Calculations on Pca2₁ ZrO2 with 6.25% Lu on cation sites, compensated by vacancies on 1.56% of O sites (fully relaxed, one Zr30Lu2O63 SQS, uniform switching through the tetragonal P4_2/nmc structure) with DFT-LDA (remark: the same calculation in r2SCAN+rVV10 missed its lab check; real films switch at far lower fields) yield an intrinsic coercive field from the maximum slope of the switching path, forward of 8.6 MV/cm and an intrinsic Ec from the steepest slope of the path (backward) of 8.2 MV/cm. Calculations on Pca2₁ ZrO2 with 6.25% Sc on cation sites, compensated by vacancies on 1.56% of O sites (ε = +2% (biaxial), (111) film, Zr30Sc2O63 SQS supercell, uniform P reversal, spacer and polar layers trading places) with r2SCAN+rVV10 (remark: this method missed its lab check; real films switch at far lower fields) yield an intrinsic coercive field from the maximum slope of the switching path, forward of 5.2 MV/cm and an intrinsic Ec from the steepest slope of the path (backward) of 4.6 MV/cm. With DFT-LDA, we obtain for Pca2₁ ZrO2 with 6.25% Co on cation sites, compensated by vacancies on 3.12% of O sites (fully relaxed, one Zr30Co2O62 SQS, uniform switching through the tetragonal P4_2/nmc structure) (remark: the same calculation in r2SCAN+rVV10 missed its lab check; probably an upper bound; real films switch at far lower fields) an intrinsic coercive field from the maximum slope of the switching path, forward of 6.5 MV/cm and an intrinsic Ec from the steepest slope of the path (backward) of 6.0 MV/cm. Calculations on HfO2 in the polar orthorhombic Pca2_1 structure doped with Sn at 3.12% of cation sites and containing uncompensated O vacancies at 3.12% of O sites (no applied stress, Hf31SnO62 quasirandom supercell (one configuration), homogeneous reversal via polar-spacer layer interchange) with DFT-LDA (remark: the same calculation in r2SCAN+rVV10 missed its lab check; another path to the same state is lower; real films switch at far lower fields) yield an intrinsic coercive field from the maximum slope of the switching path, forward of 19.3 MV/cm and an intrinsic Ec from the steepest slope of the path (backward) of 18.4 MV/cm.